ordered Ga0.25Al0.75As (#156) by HSE06 => calculated band gap 1.90 eV; vs experimental value: Ga0.25Al0.75As (alloy, F-43m): band gap 2.0 eV (300 K, indirect, Schottky barrier photoresponse)
fluorite-type CoSi2 (Fm-3m), +2% biaxial strain in the (110) plane by HSE06 => calculated band gap 0.00 eV
CoNi3Ga4Ge4 (I-42m) by LDA => calculated band gap 0.00 eV
MgZn6Te7 (#160) by r2SCANh => calculated band gap 2.38 eV
Ga2BNP2 (#8) by DD-PBE0 => calculated band gap 0.95 eV
Ca4As2BrI (#166) by r2SCAN0 => calculated band gap 3.12 eV
ordered Ba0.5Sr0.5O2 (#65), -1% equibiaxial strain in (100) by PBEsol+D3 => calculated band gap 2.39 eV
Mo2TaNbC4 (#25) by vdW-DF3-opt1 => calculated band gap 0.00 eV
YNbS4 (#15) by mTASK => calculated band gap 0.97 eV
Mg3BN3 (P4/mmm), +3.6% shear strain between [110] and [001] by HSE06 => calculated band gap 1.32 eV
ordered W0.5Mo0.5C (#174) by HSE03 => calculated band gap 0.00 eV; vs experimental value: W0.5Mo0.5C (hexagonal, P-6m2): band gap 0 eV (a metal, no gap)
ScHf5 (#189) by TM => calculated band gap 0.00 eV
ZrIrZnIn (#216), +2% axial strain along [110] at fixed cross-section by WC => calculated band gap 0.00 eV
Ta2NbVN4 (#25) by TM => calculated band gap 0.00 eV
Rb2Zn2OS2 (#12) by LDA => calculated band gap 2.03 eV
Mg2Sn2P3As (C2), +2.25% biaxial strain in the (001) plane, other dimensions held by HISS => calculated band gap 2.11 eV